compound & system & functional & remark & result \\
\hline
OH-terminated amorphous TiO$_2$ (4.1 OH nm⁻²) & reaction Ru(dmbd)(CO)3 → Ru(dmbd)(CO)2* + CO (Ru(dmbd)(CO)3 = tricarbonyl(2,3-dimethylbutadiene)ruthenium), 1.46 nm² cell, gas at 10 Pa & transition-state theory on r2SCAN+rVV10 & not checked against measurements; one patch of a glass that a learned potential made; with estimated vibrations & Arrhenius-form activation energy for release of the gaseous product from the surface at 250 °C 0.26 eV; log10(A$_{des}$ / s⁻¹) for the gaseous product at 250 °C 13.4; log10 of the desorption rate constant of the gaseous product in s⁻¹ at 250 °C 10.8 \\
GaBr$_2$(C$_2$H$_4$) + Br channel of gas-phase GaBr$_3$(C$_2$H$_4$) dissociation & - & CCSD(T)//ωB97X-D3(BJ) & not checked against measurements & dissociation energy at 0 K 3.51 eV \\
gas-phase ligand-exchange reaction Si(OCH$_3$)$_4$ + Al(CH$_3$)$_3$ → Si(CH$_3$)(OCH$_3$)$_3$ + Al(CH$_3$O)(CH$_3$)$_2$ & - & ωB97X-D3(BJ) & - & new Si–C bond length in the first product 1.85 Å; Mayer bond order of the first product's new silicon–carbon bond 1.17; Hirshfeld partial charge on the Si atom of the first product 0.51 e; length of the new aluminum–oxygen bond in the second reaction product 1.70 Å; Mayer bond order (MBO) of the newly formed Al–O bond in the second product 1.14; Hirshfeld charge on Al in the second product 0.62 e \\
AlN(0001) with 3/4 ML NH$_2$ and 1/4 ML NH$_3$ on the top-layer Al atoms & reaction N-H* + MoOF4 → N-MoOF3* + HF, 1.00 nm² cell, gas at 10 Pa & transition-state theory on rev-vdW-DF2//r2SCAN+rVV10 & not checked against measurements; other bonds change too; the polar slab has an unscreened field; with estimated vibrations & Arrhenius-form activation energy for release of the gaseous product from the surface at 250 °C 0.58 eV; log10 of the desorption rate constant of the gaseous product in s⁻¹ at 250 °C 9.7 \\
product complex in the Al(CH$_3$)$_2$ + NH$_3$ abstraction channel of the gas-phase AlH(CH$_3$)$_2$ + NH$_2$ reaction & doublet & ωB97M-V//ωB97X-D3(BJ) & not checked against measurements & relative enthalpy at 298 K (vs. separated reactants) -165.2 kJ mol⁻¹ \\
OH-terminated 4H-SiC(0001) (one OH per surface Si) with 6.1 OH/nm² replaced by Cl & 0.98 nm² cell & r2SCAN+rVV10 & on the hexagonally stacked one of this polytype's two terraces; the starting surface has a lower form; this method missed its lab check on level shifts & shift of the vacuum level from the unmodified surface, relative to the potential deep in the slab 0.77 eV \\
5-layer stack of BN in Ab Bc Ca Ac Ba stacking & sites lettered from the bottom, anions in capitals & r2SCAN+rVV10 & not checked against measurements & atom-averaged electrostatic potential of layer 5 minus that of layer 4 (counting from the bottom) -142.2 mV; electron transfer into layer 5 from the underlying layer 4 3.29 ×10¹² cm⁻² \\
oxygen vacancy, amorphous InGaZnO$_4$, 3 K/ps cooling & 31 sampled sites that can trap electrons, Fermi level at the conduction band minimum & DD-PBE0 & a learned potential made the glass; not checked against measurements & fraction of sites for which q = 0 is the stable charge state 81 %; fraction of sites for which q = +2 is the stable charge state 19 % \\